HSE06 hybrid DFT gives ZrPb3O8 (C222) (remark: doubtful: the cell and its end members may not have kept one structure) an energy relative to the composition-weighted average of PbO2 and ZrO2 in their I41/amd forms of 16.68 meV/atom.